DFT results

We ran DFT-PBEsol on the (Mn_{Co} + V_{Co}) complex in hcp Co (ground-state configuration along the migration path) (remark: a doubtful electronic state) and found that its local moment on the solute is -2.6 μB and its change in the total moment from the defect is -8.1 μB.
We ran RPBE on the (Cu_{Ni} + V_{Ni}) complex in Ni (ground-state configuration along the migration path) and found that its local moment on the solute is 0.0 μB and its change in the total moment from the defect is -1.6 μB.
We ran RPBE on the Co_{Nb} defect in Nb and found that its local moment on the solute is 0.0 μB and its change in the total moment from the defect is 0.0 μB.
We ran RPBE on the Ru_{Fe} defect in bcc Fe and found that its local moment on the solute is 0.3 μB and its change in the total moment from the defect is -0.7 μB.
We ran DFT-PBEsol on Cr on Rh's site next to a vacancy of Rh in Rh [Fm-3m] (in the lowest form on its migration path) and found that its local moment on the solute is 1.0 μB and its change in the total moment from the defect is 0.5 μB.
When the (Co_{Ag} + V_{Ag}) complex in Ag (ground-state configuration along the migration path) is calculated with RPBE, the local moment on the solute is 1.9 μB and the change in the total moment from the defect is 1.9 μB.
When Ru on Au's site in Au [Fm-3m] is calculated with DFT-PBEsol, the local moment on the solute is 0.0 μB and the change in the total moment from the defect is 0.0 μB.
We ran DFT-PBEsol on the Cr_{Al} defect in Al and found that its local moment on the solute is 1.6 μB and its change in the total moment from the defect is 1.7 μB.
When vanadium (V, which isn't a vacancy) on Ti's site in alpha-Ti [P63/mmc] is calculated with DFT-PBEsol, the local moment on the solute is 0.0 μB and the change in the total moment from the defect is 0.0 μB.
When Ni on Pt's site in Pt [Fm-3m] is calculated with DFT-PBEsol, the local moment on the solute is 0.7 μB and the change in the total moment from the defect is 2.1 μB.
When the Fe_{W} defect in W is calculated with DFT-r2SCAN, the local moment on the solute is 2.8 μB and the change in the total moment from the defect is 3.1 μB.
We ran DFT-PBEsol on the Fe_{Cu} defect in Cu and found that its local moment on the solute is 2.5 μB and its change in the total moment from the defect is 2.7 μB.
We ran DFT-PBEsol on the Fe_{Mo} defect in Mo and found that its local moment on the solute is 2.3 μB and its change in the total moment from the defect is 2.7 μB.
We ran DFT-r2SCAN on the (Cr_{Ru} + V_{Ru}) complex in Ru (ground-state configuration along the migration path) and found that its local moment on the solute is 1.9 μB and its change in the total moment from the defect is 0.5 μB.
When the (Co_{Ir} + V_{Ir}) complex in Ir (ground-state configuration along the migration path) is calculated with RPBE, the local moment on the solute is 1.6 μB and the change in the total moment from the defect is 1.9 μB.